| compound | symmetry | system | functional | volume [Å³/atom] |
|---|---|---|---|---|
| TaIr5Al4 | P4/mmm | - | BEEF-vdW | 14.2 |
| KAlF2Cl2 | P4/mmm | - | HSE03 | 18.4 |
| Sb2Ge2O7 | C2/m | at 12 GPa | HSE06 | 11.5 |
| ScIrCo4 | F-43m | - | r2SCAN | 12.7 |